r²SCAN gives a stack of monoclinic HfO2(010) between Mo(110) electrodes (interface 2) (remark: one small model of the interface) an interfacial Mo–Hf bond density between electrode and oxide of 3.7 per nm², a mean interfacial bond length d(Mo-Hf), electrode to oxide of 3.32 Å, an interfacial Mo–O bond density between electrode and oxide of 15.0 per nm² and a mean interfacial bond length d(Mo-O), electrode to oxide of 2.18 Å.